Calculated properties

VO in I-4m2, constrained to the FeO lattice
functional: PBE
net spin moment: 0.00 μB per atom

InBiLa2O6 in P-6m2
functional: MACE-MPA-0 (machine-learned potential)
mean atomic volume: 17.1 Å^3/atom

GaSc2YN4 in R3m
functional: PBE
minimum optical phonon frequency ω_min at the Γ point (imaginary modes negative): 81.91 1/cm
mean electronic dielectric constant ε∞: 10.14
orientationally averaged refractive index in the long-wavelength limit: 3.185

MoSnS4 in P21/m, -1.5% (001) biaxial strain
functional: PBE+D3(BJ)
unit-cell edge length a: 5.932 angstrom
b-axis lattice constant: 3.384 angstrom
cell length c: 11.79 angstrom
volumetric mass density: 4.870 g/cc
average nearest-neighbor distance ⟨dNN⟩: 2.470 angstrom
shortest Mo–neighbor distance in the first coordination shell: 2.399 angstrom

Mo2W2Ta in C2/m, +0.8% (001) biaxial strain
functional: r2SCAN
maximum distance from Mo to its first-shell neighbors: 2.827 angstrom
perpendicular strain ε⊥ along the (001) normal: -0.768 %

Cu2ZnSnO4 in P-3m1, +0.75% biaxial strain in the (0001) plane
functional: rigid-ion Morse (force field)
mean atomic volume: 13.4 Å^3/atom

MnS in P63/mmc, 3 GPa
functional: PBE
volume strain εV: -5.789 %

Al5GaP6 in Cm
functional: PBEsol
remark: doubtful
conduction-band effective mass: 0.32 m₀

Li3N in P6/mmm, +0.5% axial strain in the [0001] direction
functional: HSE06@PBE
calculated bandgap energy: 2.05 eV
expt.: unstrained Li3N (P6/mmm): band gap = 2.2 eV (300 K)

ordered In0.5Ga0.5S0.25Se0.75 in P3m1, -3% (0001) biaxial strain
functional: HSE06
calculated direct band gap: 2.006 eV

CoIrSi2 in P4/mmm
functional: r2SCAN
remark: doubtful: it includes the strain energy of another functional's geometry
formation energy per atom: -0.28 eV/atom

AgFeP in P-62m
functional: PET-OMat-S (machine-learned potential)
formation energy per atom: 0.34 eV/atom